First-principles data

Q: What does DFT (r2SCAN) give for B12EuNa in Fm-3m, no. 225?
A: The real permittivity ε′ at 633 nm is 5.0 and the optical dielectric constant (imaginary part, 633 nm) is 1.6.

Q: What does DFT (r2SCAN) give for LaOsSi in P4/nmm, no. 129?
A: The occupation n_3p per Si atom is 2.8 and the mean energy of the filled silicon 3p states measured from the Fermi level is -3.38 eV.

Task: estimate the DFT (r2SCAN) result for MgN6Sc2Zr3 in C2/m, no. 12.
Answer: absorption cross section per unit volume of a small sphere in water from 400 to 700 nm 9.7 μm²/μm³ and absorption cross section per unit volume of a small sphere in water from 700 to 1350 nm 32 μm²/μm³

Task: estimate the DFT (r2SCAN) result for Fe6Ge4Zr in R-3m, no. 166.
Answer: heat of formation -0.22 eV/atom